[PBEsol] AlGa3N4 in Pm, no. 6, In atom occupying a Ga lattice site (site 2 of 3), sublattice concentration 1/12: lattice constant a = 5.181 Å, lattice constant b = 3.186 Å, lattice constant c = 5.515 Å, mean distance from the doped site to its 4 nearest neighbours = 2.109 Å, change in volume per atom = 1.965 %
[MACE-MPA-0 (machine-learned potential)] LaSi2TaO8 in I-4m2: shear modulus (Hill average) = 68.93 GPa, Young's modulus (Hill average) = 183.3 GPa, elastic constant C11 = 314.2 GPa, elastic constant C12 = 57.02 GPa, elastic constant C13 = 123.6 GPa, elastic constant C33 = 414.4 GPa
[PET-MAD-S 1.6+D3(BJ) (machine-learned potential)] BiSbSeTe2 in R3m, no. 160, two-dimensional crystal, thickness of 2 layers: cleavage energy = 0.4 J/m2
[PBE] AlLi2O4V in P2/m, no. 10, Ga atom occupying an Al lattice site, sublattice concentration 1/4: lattice constant a = 5.110 Å, lattice constant b = 2.860 Å, lattice constant c = 5.147 Å, mean distance from the doped site to its 6 nearest neighbours = 2.024 Å, change in volume per atom = 1.250 %
[PBE] Al2GaIn3N6 in P31m, no. 157: bulk modulus = 147 GPa
[r2SCAN] NiPd2Pt5Si8 in Pm, no. 6: density of states within about 0.4 eV of the Fermi level = 0.258 states/eV per atom
[PBE0@PBE] CdS2Zn in R3m, no. 160, (11-20) surface plane, film thickness 4.0 Å: computed smallest direct gap = 4.145 eV
[SevenNet-0+D3(BJ) (machine-learned potential)] molybdenum(IV) selenide in P21/m, no. 11, two-dimensional crystal, thickness of 2 layers (remark: doubtful): cleavage energy = 0.5 J/m2
[rev-vdW-DF2] GeS2Sn in Pmc21, no. 26, two-dimensional crystal, 1-layer-thick film: formation energy = -0.4 eV/atom
[LDA] VSnS3Se in P21/m, sheet, 1 layer: density of states within about 0.2 eV of the Fermi level = 0.533 states/eV per atom, spin polarisation near the Fermi level = 12.52 %, largest spin moment on one atom = 0.408 μB
[r2SCAN] BaPd2As2 in P2/m, neutral As vacancy, 30-atom cell: density of states within about 0.4 eV of the Fermi level = 0.398 states/eV per atom
[PBE] zinc orthosilicate-II, (110) surface plane, film thickness 7.5 Å: electron affinity = 5.3 eV
[r2SCAN] Nb2P3Ta in P-6m2, no. 187: computed band gap = 0.0 eV
[PBE] AsPTa2 in Imm2, no. 44, (010) surface plane, film thickness 3.4 Å: ionization potential = 4.8 eV
[PBE] Al2AsGa3PSb3 in Cm, no. 8: formation energy = -0.2 eV/atom
[rev-vdW-DF2] GeSnTe2 in Cm, no. 8, (010) surface plane, film thickness 8.6 Å: electron affinity = 4.0 eV